According to DFT-PBEsol, t-HfO2:Y (P42/nmc) with 6.25% Y on the cation sublattice and 1.56% charge-compensating V_O on the O sublattice (on a (111) polar-phase template at +3% epitaxial strain, in its own energetically favored orientation, one Hf30Y2O63 quasirandom configuration) (remark: not checked against measurements; the tetragonal cell is distorted, and is tetragonal only on average) has a shortest axis of the pseudocubic unit cell of 5.114 Å, an intermediate pseudocubic lattice parameter of 5.117 Å and a longest pseudocubic lattice constant of 5.222 Å.